Simulation summary

Q: What does r2SCAN meta-GGA give for a Ga atom (bonded to 4 O; 3.81 Å from the defect) at interstitial H (charge -1; as a hydroxyl; nearest metals Ga at 2.6 Å, Zn at 2.7 Å, Ga at 3.1 Å, Ga at 3.2 Å and Ga at 3.3 Å) in gallium zinc oxide (amorphous, 5 Ga per 1 Zn) (remark: such values missed their lab check; a learned potential made the glass; metals trap two of the electrons, and in HSE06 such forms are almost never as stable as charge +1; includes a lasting rearrangement of the glass)?
A: The ⁷¹Ga C_Q is 14.5 MHz and the EFG tensor asymmetry is 0.89.

Task: estimate the transition-state theory on r²SCAN+rVV10 result for (2,4-dimethylpentadienyl)(ethylcyclopentadienyl)ruthenium adsorbed on a full inhibitor layer of 3-hexyne (bound by hexyne → C6H9* + ½ H2; 2.8 per nm²) on bare TiN(100) slab (slab cell with a surface area of 1.78 nm²) (remark: not checked against measurements; with estimated vibrations).
Answer: Arrhenius activation energy of molecular desorption at 250 °C 0.74 eV, log10 of the prefactor of molecular desorption in s⁻¹ at 250 °C 18.9, log10(k_des/s⁻¹) for molecular desorption at 150 °C 10.0, log10(k_des/s⁻¹) for molecular desorption at 250 °C 11.8 and log10(k_des/s⁻¹) for molecular desorption at 350 °C 12.9